Calculated properties

a collision-limit estimate on ωB97M-V//PBE0-D3(BJ) run on gas-phase reaction W(CO)4 → W(CO)3 + CO (remark: not checked against measurements) finished: common logarithm of an upper bound on the high-pressure-limit rate constant in s⁻¹ at 200 °C = -1.7, common logarithm of an upper bound on the high-pressure-limit rate constant in s⁻¹ at 300 °C = 1.7, common logarithm of an upper bound on the high-pressure-limit rate constant in s⁻¹ at 400 °C = 4.1